First-principles data

Cu2Mn(PO4)2 (P1) by r²SCAN+U → m*_DOS (electrons) 26 m_0, CB effective density of states at room temperature 3.4e+21 per cm³, energy difference from the first conduction band to the next with the same spin 0.23 eV, effective mass of holes 15 m_0, DOS effective mass m*_DOS (holes) 15 m_0, effective density of states in the valence band at room temperature 1.4e+21 per cm³
CuInV4S8 (I-4m2) by DFT (r2SCAN) → m*_DOS (electrons) 4.4 m_0, CB effective density of states at room temperature 2.4e+20 per cm³, energy difference from the first conduction band to the next with the same spin 0.02 eV, effective mass of holes 6.2 m_0, DOS effective mass m*_DOS (holes) 7.9 m_0, effective density of states in the valence band at room temperature 5.6e+20 per cm³
Li3Co9O16 (P1) by r²SCAN+U → m*_DOS (electrons) 17 m_0, CB effective density of states at room temperature 1.7e+21 per cm³, energy difference from the first conduction band to the next with the same spin 0.00 eV, energy of the opposite-spin conduction band minimum above the CBM 0.01 eV, effective mass of holes 5.0 m_0, DOS effective mass m*_DOS (holes) 5.3 m_0
Zn3B7O13Cl (F-43c) by DFT (r2SCAN) → m*_DOS (electrons) 0.59 m_0, CB effective density of states at room temperature 1.1e+19 per cm³, spacing of the two lowest CBs 0.53 eV, effective mass of holes 5.6 m_0, DOS effective mass m*_DOS (holes) 10 m_0, effective density of states in the valence band at room temperature 8.3e+20 per cm³
C8H12Br2N5ORe (P-1) by r²SCAN+rVV10 → m*_DOS (electrons) 8.7 m_0, CB effective density of states at room temperature 6.4e+20 per cm³, spacing of the two lowest CBs 0.02 eV, effective mass of holes 17 m_0, DOS effective mass m*_DOS (holes) 9.2 m_0, effective density of states in the valence band at room temperature 7e+20 per cm³
Mg6ZnMnO8 (P4/mmm) by r²SCAN+U → m*_DOS (electrons) 0.35 m_0, CB effective density of states at room temperature 5.2e+18 per cm³, energy difference from the first conduction band to the next with the same spin 1.92 eV, effective mass of holes 2.5 m_0, DOS effective mass m*_DOS (holes) 7.4 m_0, effective density of states in the valence band at room temperature 5.1e+20 per cm³
KAgB2Br8 (R-3) by r²SCAN+rVV10 → m*_DOS (electrons) 0.49 m_0, CB effective density of states at room temperature 8.7e+18 per cm³, spacing of the two lowest CBs 1.01 eV, effective mass of holes 2.7 m_0, DOS effective mass m*_DOS (holes) 6.5 m_0, effective density of states in the valence band at room temperature 4.2e+20 per cm³
KYGe2O6 (C2/c) by DFT (r2SCAN) → m*_DOS (electrons) 0.48 m_0, CB effective density of states at room temperature 8.4e+18 per cm³, spacing of the two lowest CBs 1.50 eV, effective mass of holes 6.0 m_0, DOS effective mass m*_DOS (holes) 6.7 m_0, effective density of states in the valence band at room temperature 4.3e+20 per cm³